DFT results

1. ScAgSe2 (P-421m): TM harmonic mean of the directional hole effective masses 0.422 m_0
2. Na3HCl2 (P-3m1): GGA-PBEsol harmonic mean of the directional hole effective masses 2.046 m_0, Voigt–Reuss–Hill shear modulus 13.39 GPa, polycrystalline Young's modulus (Hill) 33.83 GPa, second-order elastic constant C11 39.40 GPa, second-order elastic constant C12 17.51 GPa
3. CsLiSeO4 (F-43m): r²SCAN (remark: doubtful) harmonic mean of the directional hole effective masses 2.801 m_0
4. potassium metatitanate (#44): GGA-PBEsol harmonic mean of the directional hole effective masses 2.554 m_0, Voigt–Reuss–Hill shear modulus 29.36 GPa, polycrystalline Young's modulus (Hill) 75.94 GPa, polycrystalline Poisson's ratio ν (Hill average) 0.293, speed of sound (longitudinal, polycrystalline) 5.657 km/s
5. B2NP (#122): r²SCAN harmonic mean of the directional hole effective masses 0.824 m_0
6. rubidium sodium beryllium phosphide (RbNaBe2P2) (#99): r2SCAN+D4 (remark: doubtful) harmonic mean of the directional hole effective masses 0.449 m_0
7. barium magnesium arsenide (Ba2MgAs2) (#36): GGA-PBEsol harmonic mean of the directional hole effective masses 0.378 m_0
8. Cs2BiOF5 (I4mm): DFT-LDA (remark: doubtful) harmonic mean of the directional hole effective masses 2.318 m_0
9. Rb4TeSe (#123): TM (remark: doubtful) harmonic mean of the directional hole effective masses 2.642 m_0
10. Fr2LuAgI3Br3 (#42): GGA-PBEsol harmonic mean of the directional hole effective masses 0.512 m_0, largest normal-mode wavenumber at the simulation cell's Brillouin-zone center 165.5 1/cm
11. Li4BaBi2 (R-3m): r²SCAN harmonic mean of the directional hole effective masses 0.260 m_0
12. Pb3CdSeTe3 (#38): HLE16 harmonic mean of the directional hole effective masses 0.256 m_0
13. Cu2GaBTeSe3 (#1): r²SCAN harmonic mean of the directional hole effective masses 0.288 m_0, largest normal-mode wavenumber at the simulation cell's Brillouin-zone center 532.8 1/cm, energy relative to the composition-weighted average of Cu2GaBSe4 and Cu2GaBTe4 in their I-4 forms 16.86 meV atom⁻¹
14. zinc indium gallium selenide (ZnInGaSe4) (#82): PBEsol+D3 harmonic mean of the directional hole effective masses 0.262 m_0
15. Pb3Zn2Se2Te3 (#8): rev-vdW-DF2 harmonic mean of the directional hole effective masses 0.530 m_0
16. Cd2Si2As3N (#5): HSE (remark: doubtful) harmonic mean of the directional hole effective masses 0.562 m_0